First-principles data

When the (101) surface of L10 FePt (P4/mmm) is calculated with r²SCAN, the surface energy is 1.85 J/m2. When the (202̄5) face of boron subarsenide (B₆As) is calculated with r²SCAN, the surface energy is 2.95 J/m2. We ran PBEsol on the tetragonal NbTi₂Si(001) surface (P4₂/n) and found that its surface energy is 2.36 J/m2. When the (10-2) surface of Ca2As3 (P2/c) is calculated with r²SCAN, the surface energy is 0.53 J/m2. When the cubic ZrSb₁₂O₂₀(110) surface (I23) is calculated with r²SCAN (remark: perhaps lowered by a distortion), the surface energy is 0.26 J/m2. When the (100) face of auricupride (AuCu₃) is calculated with r²SCAN, the surface energy is 1.54 J/m2. We ran r2SCAN+D4 on the (001) surface of P4Se5 (Pna21) and found that its surface energy is 0.11 J/m2. We ran r2SCAN+rVV10 on the cubic SiAs₄Se₈(110) surface (F4̄3m) (remark: perhaps lowered by a distortion) and found that its surface energy is 0.27 J/m2. When the rhombohedral Al₃TiTh₂(112̄0) surface (R3̄m) is calculated with r²SCAN, the surface energy is 1.47 J/m2. We ran r²SCAN on the orthorhombic ReTaSi(110) surface (Ima2) and found that its surface energy is 2.60 J/m2. When the orthorhombic Zn₂PdGd(010) surface (Cmcm) is calculated with r²SCAN, the surface energy is 1.08 J/m2. We ran r²SCAN on the (100) surface of K2Mn2Si3O9 (Pc) and found that its surface energy is 0.86 J/m2.